Relaxed structures from a DFT study of a free-standing (111) film of 5 cation layers cut from monoclinic (P21/c) Hf0.5Zr0.5O2; Hf and Zr in alternate planes, with 1 × (O replaced by 2 Cl) on each face per 49 Å² cell

They can include metastable forms, forms that only their symmetry keeps from distorting, and reference structures, such as a clean host or a free molecule. Many lattices were held, and may come from another functional. Learned potentials proposed many of the starting structures, and made any amorphous part.

A film (4 Cl, 10 Hf, 38 O and 10 Zr atoms), relaxed in r2SCAN+rVV10:
62
Lattice="7.2949 0 0 -3.1298 6.7151 0 0 0 29.7" pbc="T T F"
Cl 3.922 4.318 7.025
Cl -0.459 1.65 7.826
O -1.165 6.122 8.285
O 1.584 5.442 8.514
O 3.484 1.969 8.843
Zr 1.742 1.065 9.218
Zr 5 0.574 9.259
Hf 3.203 4.16 9.296
Hf -0.188 4.77 9.433
O 1.284 3.223 9.763
O 5.235 4.092 9.899
O 3.221 6.004 10.328
O 0.15 6.598 10.385
O 5.528 1.591 10.955
O 1.133 0.965 11.222
O 3.266 3.393 11.383
O -0.143 4.374 11.602
Zr 5.25 3.385 11.911
Zr 1.403 2.947 12.037
Hf 6.555 0.211 12.179
Hf -0.472 6.46 12.374
O -2.363 5.496 12.65
O 1.54 6.474 12.805
O -0.461 2.156 13.047
O 2.421 1.496 13.332
O 1.87 3.938 13.785
O 4.688 3.229 14.019
O -0.392 5.573 14.276
O 3.484 6.652 14.423
Zr 1.6 5.672 14.821
Zr -2.314 5.186 14.885
Hf 6.262 2.015 15.093
Hf 2.841 2.526 15.053
O 4.341 1.071 15.477
O 0.935 2.144 15.66
O 3.127 4.476 15.932
O -1.348 3.725 16.163
O -1.821 6.234 16.589
O 0.969 5.482 16.867
O 6.351 1.093 17.012
O 2.876 2.25 17.278
Zr 4.417 0.801 17.691
Zr 0.988 1.267 17.663
Hf -0.883 4.799 17.828
Hf 2.492 4.312 17.972
O 0.623 3.354 18.354
O 4.48 4.413 18.487
O 2.54 0.049 18.718
O 2.318 6.089 18.938
O 4.995 1.913 19.235
O 0.57 1.181 19.823
O -0.801 4.592 19.998
O 2.549 3.492 20.086
Zr 4.567 3.642 20.429
Hf 5.856 0.451 20.619
Zr 0.562 3.136 20.669
Hf -1.042 6.55 20.76
O 3.981 0.268 21.14
O 4.288 5.655 21.127
O 6.01 2.385 21.396
Cl 1.608 1.594 22.553
Cl 0.185 4.68 22.675

A film (4 Cl, 10 Hf, 38 O and 10 Zr atoms), relaxed in r2SCAN+rVV10:
62
Lattice="7.2949 0 0 -3.1298 6.7151 0 0 0 29.3" pbc="T T F"
Cl -0.043 3.071 6.983
Cl -0.942 6.184 7.013
O 1.799 5.282 8.184
O 7.016 0.595 8.407
O 3.51 2.099 8.447
Zr 1.578 1.144 8.836
Zr 5.118 0.531 8.908
Hf -0.068 4.593 8.941
Hf 3.232 4.071 9.169
O 5.24 4.274 9.471
O 1.29 3.129 9.571
O -0.04 6.54 9.793
O 2.819 5.773 10.354
O 5.577 1.631 10.593
O 1.091 0.928 10.891
O 3.329 3.247 11.068
O -0.128 4.383 11.218
Zr 5.298 3.394 11.615
Zr 1.381 2.913 11.754
Hf 6.508 0.207 11.875
Hf -0.501 6.444 11.916
O -2.391 5.482 12.295
O 1.439 6.645 12.521
O -0.47 2.223 12.731
O 2.319 1.455 13.027
O 1.917 3.991 13.398
O 4.665 3.229 13.67
O -0.423 5.512 13.862
O 3.447 6.679 14.066
Zr -2.348 5.215 14.526
Zr 1.528 5.708 14.459
Hf 2.81 2.542 14.697
Hf 6.225 2.044 14.761
O 4.301 1.096 15.149
O 0.893 2.224 15.322
O 3.09 4.509 15.575
O -1.41 3.751 15.828
O -1.823 6.282 16.205
O 0.928 5.513 16.51
O 6.324 1.103 16.661
O 2.843 2.288 16.926
Zr 4.379 0.834 17.345
Zr 0.956 1.307 17.307
Hf -0.918 4.835 17.474
Hf 2.459 4.348 17.607
O 0.584 3.393 18.001
O 4.443 4.473 18.135
O 2.499 0.089 18.354
O 2.26 6.117 18.597
O 4.979 1.958 18.871
O 0.527 1.213 19.46
O 2.52 3.504 19.72
O -0.834 4.639 19.656
Zr 4.529 3.685 20.076
Hf 5.807 0.496 20.268
Zr 0.531 3.176 20.315
Hf -1.094 6.603 20.39
O 3.924 0.341 20.777
O 4.246 5.692 20.773
O 5.972 2.434 21.044
Cl 1.538 1.594 22.204
Cl 0.303 4.69 22.317
